Relaxed structures from a DFT study of NbN (Fm-3m); under a constant hydrostatic pressure of 8 GPa, in tension along [111]

They can include metastable forms, forms that only their symmetry keeps from distorting, and reference structures, such as a clean host or a free molecule. Many lattices were held, and may come from another functional.

The crystal (NbN), relaxed in r2SCAN with its tensile strain held at 1% and its other strains free, under a hydrostatic pressure of 8 GPa:
{"group": "R-3m", "cell": {"a": 3.082, "c": 7.657}, "sites": [["N", "3b", 0, 0, 0.5], ["Nb", "3a", 0, 0, 0]]}

The crystal (NbN), relaxed in r2SCAN with its tensile strain held at 2.5% and its other strains free, under a hydrostatic pressure of 8 GPa:
{"group": "R-3m", "cell": {"a": 3.064, "c": 7.77}, "sites": [["N", "3b", 0, 0, 0.5], ["Nb", "3a", 0, 0, 0]]}

The crystal (NbN), relaxed in r2SCAN with its tensile strain held at 5% and its other strains free, under a hydrostatic pressure of 8 GPa:
{"group": "R-3m", "cell": {"a": 3.035, "c": 7.96}, "sites": [["N", "3b", 0, 0, 0.5], ["Nb", "3a", 0, 0, 0]]}

The crystal (NbN), relaxed in r2SCAN with its tensile strain held at 7.5% and its other strains free, under a hydrostatic pressure of 8 GPa:
{"group": "R-3m", "cell": {"a": 3.007, "c": 8.15}, "sites": [["N", "3b", 0, 0, 0.5], ["Nb", "3a", 0, 0, 0]]}

The crystal (NbN), relaxed in r2SCAN with its tensile strain held at 10% and its other strains free, under a hydrostatic pressure of 8 GPa:
{"group": "R-3m", "cell": {"a": 2.979, "c": 8.339}, "sites": [["N", "3b", 0, 0, 0.5], ["Nb", "3a", 0, 0, 0]]}

The crystal (NbN), relaxed in r2SCAN with its tensile strain held at 12.5% and its other strains free, under a hydrostatic pressure of 8 GPa:
{"group": "R-3m", "cell": {"a": 2.949, "c": 8.529}, "sites": [["N", "3b", 0, 0, 0.5], ["Nb", "3a", 0, 0, 0]]}

The crystal (NbN), relaxed in r2SCAN with its tensile strain held at 15% and its other strains free, under a hydrostatic pressure of 8 GPa:
{"group": "R-3m", "cell": {"a": 2.926, "c": 8.718}, "sites": [["N", "3b", 0, 0, 0.5], ["Nb", "3a", 0, 0, 0]]}

The crystal (NbN), relaxed in r2SCAN with its tensile strain held at 11.25% and its other strains free, under a hydrostatic pressure of 8 GPa:
{"group": "R-3m", "cell": {"a": 2.963, "c": 8.434}, "sites": [["N", "3b", 0, 0, 0.5], ["Nb", "3a", 0, 0, 0]]}

The crystal (NbN), relaxed in r2SCAN with its tensile strain held at 10.63% and its other strains free, under a hydrostatic pressure of 8 GPa:
{"group": "R-3m", "cell": {"a": 2.971, "c": 8.387}, "sites": [["N", "3b", 0, 0, 0.5], ["Nb", "3a", 0, 0, 0]]}

The crystal (NbN), relaxed in r2SCAN with its tensile strain held at 17.5% and its other strains free, under a hydrostatic pressure of 8 GPa:
{"group": "R-3m", "cell": {"a": 2.905, "c": 8.908}, "sites": [["N", "3b", 0, 0, 0.5], ["Nb", "3a", 0, 0, 0]]}

The crystal (NbN), relaxed in r2SCAN with its tensile strain held at 20% and its other strains free, under a hydrostatic pressure of 8 GPa:
{"group": "R-3m", "cell": {"a": 2.889, "c": 9.097}, "sites": [["N", "3b", 0, 0, 0.5], ["Nb", "3a", 0, 0, 0]]}

The crystal (NbN), relaxed in r2SCAN with its tensile strain held at 22.5% and its other strains free, under a hydrostatic pressure of 8 GPa:
{"group": "R-3m", "cell": {"a": 2.875, "c": 9.287}, "sites": [["N", "3b", 0, 0, 0.5], ["Nb", "3a", 0, 0, 0]]}

The crystal (NbN), relaxed in r2SCAN with its tensile strain held at 25% and its other strains free, under a hydrostatic pressure of 8 GPa:
{"group": "R-3m", "cell": {"a": 2.862, "c": 9.476}, "sites": [["N", "3b", 0, 0, 0.5], ["Nb", "3a", 0, 0, 0]]}

The crystal (NbN), relaxed in r2SCAN with its tensile strain held at 27.5% and its other strains free, under a hydrostatic pressure of 8 GPa:
{"group": "R-3m", "cell": {"a": 2.852, "c": 9.666}, "sites": [["N", "3b", 0, 0, 0.5], ["Nb", "3a", 0, 0, 0]]}

The crystal (NbN), relaxed in r2SCAN with its tensile strain held at 30% and its other strains free, under a hydrostatic pressure of 8 GPa:
{"group": "R-3m", "cell": {"a": 2.841, "c": 9.855}, "sites": [["N", "3b", 0, 0, 0.5], ["Nb", "3a", 0, 0, 0]]}

The crystal (NbN), relaxed in r2SCAN with its tensile strain held at 32.5% and its other strains free, under a hydrostatic pressure of 8 GPa:
{"group": "R-3m", "cell": {"a": 2.831, "c": 10.045}, "sites": [["N", "3b", 0, 0, 0.5], ["Nb", "3a", 0, 0, 0]]}

The crystal (NbN), relaxed in r2SCAN with its tensile strain held at 35% and its other strains free, under a hydrostatic pressure of 8 GPa:
{"group": "R-3m", "cell": {"a": 2.826, "c": 10.234}, "sites": [["N", "3b", 0, 0, 0.5], ["Nb", "3a", 0, 0, 0]]}

The crystal (NbN), relaxed in r2SCAN with its tensile strain held at 37.5% and its other strains free, under a hydrostatic pressure of 8 GPa:
{"group": "R-3m", "cell": {"a": 2.821, "c": 10.424}, "sites": [["N", "3b", 0, 0, 0.5], ["Nb", "3a", 0, 0, 0]]}

The crystal (NbN), relaxed in r2SCAN with its tensile strain held at 40% and its other strains free, under a hydrostatic pressure of 8 GPa:
{"group": "R-3m", "cell": {"a": 2.816, "c": 10.613}, "sites": [["N", "3b", 0, 0, 0.5], ["Nb", "3a", 0, 0, 0]]}

The crystal (NbN), relaxed in r2SCAN with its tensile strain held at 42.5% and its other strains free, under a hydrostatic pressure of 8 GPa:
{"group": "R-3m", "cell": {"a": 2.812, "c": 10.803}, "sites": [["N", "3b", 0, 0, 0.5], ["Nb", "3a", 0, 0, 0]]}

The crystal (NbN), relaxed in r2SCAN with its tensile strain held at 45% and its other strains free, under a hydrostatic pressure of 8 GPa:
{"group": "R-3m", "cell": {"a": 2.808, "c": 10.992}, "sites": [["N", "3b", 0, 0, 0.5], ["Nb", "3a", 0, 0, 0]]}

The crystal (NbN), relaxed in r2SCAN with its tensile strain held at 47.5% and its other strains free, under a hydrostatic pressure of 8 GPa:
{"group": "R-3m", "cell": {"a": 2.803, "c": 11.182}, "sites": [["N", "3b", 0, 0, 0.5], ["Nb", "3a", 0, 0, 0]]}

The crystal (NbN), relaxed in r2SCAN with its tensile strain held at 50% and its other strains free, under a hydrostatic pressure of 8 GPa:
{"group": "R-3m", "cell": {"a": 2.797, "c": 11.371}, "sites": [["N", "3b", 0, 0, 0.5], ["Nb", "3a", 0, 0, 0]]}

The crystal (NbN), relaxed in r2SCAN with its tensile strain held at 52.5% and its other strains free, under a hydrostatic pressure of 8 GPa:
{"group": "R-3m", "cell": {"a": 2.793, "c": 11.561}, "sites": [["N", "3b", 0, 0, 0.5], ["Nb", "3a", 0, 0, 0]]}

The crystal (NbN), relaxed in r2SCAN with its tensile strain held at 57.5% and its other strains free, under a hydrostatic pressure of 8 GPa:
{"group": "R-3m", "cell": {"a": 2.785, "c": 11.94}, "sites": [["N", "3b", 0, 0, 0.5], ["Nb", "3a", 0, 0, 0]]}

The crystal (NbN), relaxed in r2SCAN with its tensile strain held at 60% and its other strains free, under a hydrostatic pressure of 8 GPa:
{"group": "R-3m", "cell": {"a": 2.779, "c": 12.13}, "sites": [["N", "3b", 0, 0, 0.5], ["Nb", "3a", 0, 0, 0]]}

The crystal (NbN), relaxed in r2SCAN with its tensile strain held at 55% and its other strains free, under a hydrostatic pressure of 8 GPa:
{"group": "R-3m", "cell": {"a": 2.789, "c": 11.75}, "sites": [["N", "3b", 0, 0, 0.5], ["Nb", "3a", 0, 0, 0]]}

The crystal (NbN), relaxed in PBEsol with its tensile strain held at 1% and its other strains free, under a hydrostatic pressure of 8 GPa:
{"group": "R-3m", "cell": {"a": 3.062, "c": 7.605}, "sites": [["N", "3b", 0, 0, 0.5], ["Nb", "3a", 0, 0, 0]]}

The crystal (NbN), relaxed in PBEsol with its tensile strain held at 2.5% and its other strains free, under a hydrostatic pressure of 8 GPa:
{"group": "R-3m", "cell": {"a": 3.044, "c": 7.718}, "sites": [["N", "3b", 0, 0, 0.5], ["Nb", "3a", 0, 0, 0]]}

The crystal (NbN), relaxed in PBEsol with its tensile strain held at 5% and its other strains free, under a hydrostatic pressure of 8 GPa:
{"group": "R-3m", "cell": {"a": 3.016, "c": 7.906}, "sites": [["N", "3b", 0, 0, 0.5], ["Nb", "3a", 0, 0, 0]]}

The crystal (NbN), relaxed in PBEsol with its tensile strain held at 7.5% and its other strains free, under a hydrostatic pressure of 8 GPa:
{"group": "R-3m", "cell": {"a": 2.988, "c": 8.095}, "sites": [["N", "3b", 0, 0, 0.5], ["Nb", "3a", 0, 0, 0]]}

The crystal (NbN), relaxed in PBEsol with its tensile strain held at 10% and its other strains free, under a hydrostatic pressure of 8 GPa:
{"group": "R-3m", "cell": {"a": 2.961, "c": 8.283}, "sites": [["N", "3b", 0, 0, 0.5], ["Nb", "3a", 0, 0, 0]]}

The crystal (NbN), relaxed in PBEsol with its tensile strain held at 12.5% and its other strains free, under a hydrostatic pressure of 8 GPa:
{"group": "R-3m", "cell": {"a": 2.931, "c": 8.471}, "sites": [["N", "3b", 0, 0, 0.5], ["Nb", "3a", 0, 0, 0]]}

The crystal (NbN), relaxed in PBEsol with its tensile strain held at 15% and its other strains free, under a hydrostatic pressure of 8 GPa:
{"group": "R-3m", "cell": {"a": 2.907, "c": 8.659}, "sites": [["N", "3b", 0, 0, 0.5], ["Nb", "3a", 0, 0, 0]]}

The crystal (NbN), relaxed in PBEsol with its tensile strain held at 11.25% and its other strains free, under a hydrostatic pressure of 8 GPa:
{"group": "R-3m", "cell": {"a": 2.945, "c": 8.377}, "sites": [["N", "3b", 0, 0, 0.5], ["Nb", "3a", 0, 0, 0]]}

The crystal (NbN), relaxed in PBEsol with its tensile strain held at 17.5% and its other strains free, under a hydrostatic pressure of 8 GPa:
{"group": "R-3m", "cell": {"a": 2.887, "c": 8.848}, "sites": [["N", "3b", 0, 0, 0.5], ["Nb", "3a", 0, 0, 0]]}

The crystal (NbN), relaxed in PBEsol with its tensile strain held at 20% and its other strains free, under a hydrostatic pressure of 8 GPa:
{"group": "R-3m", "cell": {"a": 2.869, "c": 9.036}, "sites": [["N", "3b", 0, 0, 0.5], ["Nb", "3a", 0, 0, 0]]}

The crystal (NbN), relaxed in PBEsol with its tensile strain held at 22.5% and its other strains free, under a hydrostatic pressure of 8 GPa:
{"group": "R-3m", "cell": {"a": 2.855, "c": 9.224}, "sites": [["N", "3b", 0, 0, 0.5], ["Nb", "3a", 0, 0, 0]]}

The crystal (NbN), relaxed in PBEsol with its tensile strain held at 25% and its other strains free, under a hydrostatic pressure of 8 GPa:
{"group": "R-3m", "cell": {"a": 2.842, "c": 9.412}, "sites": [["N", "3b", 0, 0, 0.5], ["Nb", "3a", 0, 0, 0]]}

The crystal (NbN), relaxed in PBEsol with its tensile strain held at 27.5% and its other strains free, under a hydrostatic pressure of 8 GPa:
{"group": "R-3m", "cell": {"a": 2.831, "c": 9.6}, "sites": [["N", "3b", 0, 0, 0.5], ["Nb", "3a", 0, 0, 0]]}

The crystal (NbN), relaxed in PBEsol with its tensile strain held at 30% and its other strains free, under a hydrostatic pressure of 8 GPa:
{"group": "R-3m", "cell": {"a": 2.819, "c": 9.789}, "sites": [["N", "3b", 0, 0, 0.5], ["Nb", "3a", 0, 0, 0]]}

The crystal (NbN), relaxed in PBEsol with its tensile strain held at 32.5% and its other strains free, under a hydrostatic pressure of 8 GPa:
{"group": "R-3m", "cell": {"a": 2.809, "c": 9.977}, "sites": [["N", "3b", 0, 0, 0.5], ["Nb", "3a", 0, 0, 0]]}

The crystal (NbN), relaxed in PBEsol with its tensile strain held at 35% and its other strains free, under a hydrostatic pressure of 8 GPa:
{"group": "R-3m", "cell": {"a": 2.803, "c": 10.165}, "sites": [["N", "3b", 0, 0, 0.5], ["Nb", "3a", 0, 0, 0]]}

The crystal (NbN), relaxed in PBEsol with its tensile strain held at 37.5% and its other strains free, under a hydrostatic pressure of 8 GPa:
{"group": "R-3m", "cell": {"a": 2.798, "c": 10.353}, "sites": [["N", "3b", 0, 0, 0.5], ["Nb", "3a", 0, 0, 0]]}

The crystal (NbN), relaxed in PBEsol with its tensile strain held at 40% and its other strains free, under a hydrostatic pressure of 8 GPa:
{"group": "R-3m", "cell": {"a": 2.793, "c": 10.542}, "sites": [["N", "3b", 0, 0, 0.5], ["Nb", "3a", 0, 0, 0]]}

The crystal (NbN), relaxed in PBEsol with its tensile strain held at 42.5% and its other strains free, under a hydrostatic pressure of 8 GPa:
{"group": "R-3m", "cell": {"a": 2.788, "c": 10.73}, "sites": [["N", "3b", 0, 0, 0.5], ["Nb", "3a", 0, 0, 0]]}

The crystal (NbN), relaxed in PBEsol with its tensile strain held at 45% and its other strains free, under a hydrostatic pressure of 8 GPa:
{"group": "R-3m", "cell": {"a": 2.784, "c": 10.918}, "sites": [["N", "3b", 0, 0, 0.5], ["Nb", "3a", 0, 0, 0]]}

The crystal (NbN), relaxed in PBEsol with its tensile strain held at 47.5% and its other strains free, under a hydrostatic pressure of 8 GPa:
{"group": "R-3m", "cell": {"a": 2.779, "c": 11.106}, "sites": [["N", "3b", 0, 0, 0.5], ["Nb", "3a", 0, 0, 0]]}

The crystal (NbN), relaxed in PBEsol with its tensile strain held at 50% and its other strains free, under a hydrostatic pressure of 8 GPa:
{"group": "R-3m", "cell": {"a": 2.774, "c": 11.295}, "sites": [["N", "3b", 0, 0, 0.5], ["Nb", "3a", 0, 0, 0]]}

The crystal (NbN), relaxed in PBEsol with its tensile strain held at 55% and its other strains free, under a hydrostatic pressure of 8 GPa:
{"group": "R-3m", "cell": {"a": 2.766, "c": 11.671}, "sites": [["N", "3b", 0, 0, 0.5], ["Nb", "3a", 0, 0, 0]]}

The crystal (NbN), relaxed in PBEsol with its tensile strain held at 57.5% and its other strains free, under a hydrostatic pressure of 8 GPa:
{"group": "R-3m", "cell": {"a": 2.76, "c": 11.859}, "sites": [["N", "3b", 0, 0, 0.5], ["Nb", "3a", 0, 0, 0]]}

The crystal (NbN), relaxed in PBEsol with its tensile strain held at 60% and its other strains free, under a hydrostatic pressure of 8 GPa:
{"group": "R-3m", "cell": {"a": 2.752, "c": 12.048}, "sites": [["N", "3b", 0, 0, 0.5], ["Nb", "3a", 0, 0, 0]]}

The crystal (NbN), relaxed in PBEsol with its tensile strain held at 52.5% and its other strains free, under a hydrostatic pressure of 8 GPa:
{"group": "R-3m", "cell": {"a": 2.77, "c": 11.483}, "sites": [["N", "3b", 0, 0, 0.5], ["Nb", "3a", 0, 0, 0]]}

The crystal (NbN), relaxed in RPBE with its tensile strain held at 1% and its other strains free, under a hydrostatic pressure of 8 GPa:
{"group": "R-3m", "cell": {"a": 3.101, "c": 7.704}, "sites": [["N", "3b", 0, 0, 0.5], ["Nb", "3a", 0, 0, 0]]}

The crystal (NbN), relaxed in RPBE with its tensile strain held at 2.5% and its other strains free, under a hydrostatic pressure of 8 GPa:
{"group": "R-3m", "cell": {"a": 3.083, "c": 7.818}, "sites": [["N", "3b", 0, 0, 0.5], ["Nb", "3a", 0, 0, 0]]}

The crystal (NbN), relaxed in RPBE with its tensile strain held at 5% and its other strains free, under a hydrostatic pressure of 8 GPa:
{"group": "R-3m", "cell": {"a": 3.055, "c": 8.009}, "sites": [["N", "3b", 0, 0, 0.5], ["Nb", "3a", 0, 0, 0]]}

The crystal (NbN), relaxed in RPBE with its tensile strain held at 7.5% and its other strains free, under a hydrostatic pressure of 8 GPa:
{"group": "R-3m", "cell": {"a": 3.027, "c": 8.2}, "sites": [["N", "3b", 0, 0, 0.5], ["Nb", "3a", 0, 0, 0]]}

The crystal (NbN), relaxed in RPBE with its tensile strain held at 10% and its other strains free, under a hydrostatic pressure of 8 GPa:
{"group": "R-3m", "cell": {"a": 3.0, "c": 8.391}, "sites": [["N", "3b", 0, 0, 0.5], ["Nb", "3a", 0, 0, 0]]}

The crystal (NbN), relaxed in RPBE with its tensile strain held at 12.5% and its other strains free, under a hydrostatic pressure of 8 GPa:
{"group": "R-3m", "cell": {"a": 2.971, "c": 8.581}, "sites": [["N", "3b", 0, 0, 0.5], ["Nb", "3a", 0, 0, 0]]}

The crystal (NbN), relaxed in RPBE with its tensile strain held at 15% and its other strains free, under a hydrostatic pressure of 8 GPa:
{"group": "R-3m", "cell": {"a": 2.947, "c": 8.772}, "sites": [["N", "3b", 0, 0, 0.5], ["Nb", "3a", 0, 0, 0]]}

The crystal (NbN), relaxed in RPBE with its tensile strain held at 17.5% and its other strains free, under a hydrostatic pressure of 8 GPa:
{"group": "R-3m", "cell": {"a": 2.928, "c": 8.963}, "sites": [["N", "3b", 0, 0, 0.5], ["Nb", "3a", 0, 0, 0]]}

The crystal (NbN), relaxed in RPBE with its tensile strain held at 20% and its other strains free, under a hydrostatic pressure of 8 GPa:
{"group": "R-3m", "cell": {"a": 2.911, "c": 9.153}, "sites": [["N", "3b", 0, 0, 0.5], ["Nb", "3a", 0, 0, 0]]}

The crystal (NbN), relaxed in RPBE with its tensile strain held at 22.5% and its other strains free, under a hydrostatic pressure of 8 GPa:
{"group": "R-3m", "cell": {"a": 2.897, "c": 9.344}, "sites": [["N", "3b", 0, 0, 0.5], ["Nb", "3a", 0, 0, 0]]}

The crystal (NbN), relaxed in RPBE with its tensile strain held at 25% and its other strains free, under a hydrostatic pressure of 8 GPa:
{"group": "R-3m", "cell": {"a": 2.885, "c": 9.535}, "sites": [["N", "3b", 0, 0, 0.5], ["Nb", "3a", 0, 0, 0]]}

The crystal (NbN), relaxed in RPBE with its tensile strain held at 27.5% and its other strains free, under a hydrostatic pressure of 8 GPa:
{"group": "R-3m", "cell": {"a": 2.875, "c": 9.725}, "sites": [["N", "3b", 0, 0, 0.5], ["Nb", "3a", 0, 0, 0]]}

The crystal (NbN), relaxed in RPBE with its tensile strain held at 30% and its other strains free, under a hydrostatic pressure of 8 GPa:
{"group": "R-3m", "cell": {"a": 2.865, "c": 9.916}, "sites": [["N", "3b", 0, 0, 0.5], ["Nb", "3a", 0, 0, 0]]}

The crystal (NbN), relaxed in RPBE with its tensile strain held at 32.5% and its other strains free, under a hydrostatic pressure of 8 GPa:
{"group": "R-3m", "cell": {"a": 2.855, "c": 10.107}, "sites": [["N", "3b", 0, 0, 0.5], ["Nb", "3a", 0, 0, 0]]}

The crystal (NbN), relaxed in RPBE with its tensile strain held at 35% and its other strains free, under a hydrostatic pressure of 8 GPa:
{"group": "R-3m", "cell": {"a": 2.849, "c": 10.298}, "sites": [["N", "3b", 0, 0, 0.5], ["Nb", "3a", 0, 0, 0]]}

The crystal (NbN), relaxed in RPBE with its tensile strain held at 37.5% and its other strains free, under a hydrostatic pressure of 8 GPa:
{"group": "R-3m", "cell": {"a": 2.845, "c": 10.488}, "sites": [["N", "3b", 0, 0, 0.5], ["Nb", "3a", 0, 0, 0]]}

The crystal (NbN), relaxed in RPBE with its tensile strain held at 40% and its other strains free, under a hydrostatic pressure of 8 GPa:
{"group": "R-3m", "cell": {"a": 2.841, "c": 10.679}, "sites": [["N", "3b", 0, 0, 0.5], ["Nb", "3a", 0, 0, 0]]}

The crystal (NbN), relaxed in RPBE with its tensile strain held at 42.5% and its other strains free, under a hydrostatic pressure of 8 GPa:
{"group": "R-3m", "cell": {"a": 2.837, "c": 10.87}, "sites": [["N", "3b", 0, 0, 0.5], ["Nb", "3a", 0, 0, 0]]}

The crystal (NbN), relaxed in RPBE with its tensile strain held at 45% and its other strains free, under a hydrostatic pressure of 8 GPa:
{"group": "R-3m", "cell": {"a": 2.833, "c": 11.06}, "sites": [["N", "3b", 0, 0, 0.5], ["Nb", "3a", 0, 0, 0]]}

The crystal (NbN), relaxed in RPBE with its tensile strain held at 47.5% and its other strains free, under a hydrostatic pressure of 8 GPa:
{"group": "R-3m", "cell": {"a": 2.828, "c": 11.251}, "sites": [["N", "3b", 0, 0, 0.5], ["Nb", "3a", 0, 0, 0]]}

The crystal (NbN), relaxed in RPBE with its tensile strain held at 50% and its other strains free, under a hydrostatic pressure of 8 GPa:
{"group": "R-3m", "cell": {"a": 2.824, "c": 11.442}, "sites": [["N", "3b", 0, 0, 0.5], ["Nb", "3a", 0, 0, 0]]}

The crystal (NbN), relaxed in RPBE with its tensile strain held at 55% and its other strains free, under a hydrostatic pressure of 8 GPa:
{"group": "R-3m", "cell": {"a": 2.816, "c": 11.823}, "sites": [["N", "3b", 0, 0, 0.5], ["Nb", "3a", 0, 0, 0]]}

The crystal (NbN), relaxed in RPBE with its tensile strain held at 57.5% and its other strains free, under a hydrostatic pressure of 8 GPa:
{"group": "R-3m", "cell": {"a": 2.811, "c": 12.014}, "sites": [["N", "3b", 0, 0, 0.5], ["Nb", "3a", 0, 0, 0]]}

The crystal (NbN), relaxed in RPBE with its tensile strain held at 60% and its other strains free, under a hydrostatic pressure of 8 GPa:
{"group": "R-3m", "cell": {"a": 2.804, "c": 12.204}, "sites": [["N", "3b", 0, 0, 0.5], ["Nb", "3a", 0, 0, 0]]}

The crystal (NbN), relaxed in RPBE with its tensile strain held at 52.5% and its other strains free, under a hydrostatic pressure of 8 GPa:
{"group": "R-3m", "cell": {"a": 2.82, "c": 11.632}, "sites": [["N", "3b", 0, 0, 0.5], ["Nb", "3a", 0, 0, 0]]}
